Simulation summary

formula  case  theory  Bader charge of reacting P (TS) [e]  Bader charge of reacting In (TS) [e]  Bader charge of reacting H (TS) [e]  Bader charge of reacting C (TS) [e]
InP (110) surface, otherwise clean  reaction C2H5* + H* → C2H6(g) (recombinative desorption) at two bonded surface atoms (In-C2H5 and P-H), lateral cell area of 1.47 nm²  r²SCAN+rVV10  -0.77  1.01  0.04  -0.34